DFT results

* Mg2ScTi3C2Sn2 (Fmmm, No. 69): r2SCAN density 5.107 g/cm³, mean distance to the nearest neighbour 2.334 Å, lattice constant a 8.530 Å, lattice constant b 8.673 Å, lattice constant c 8.766 Å, mean distance from Sc to its 2 nearest neighbours 2.248 Å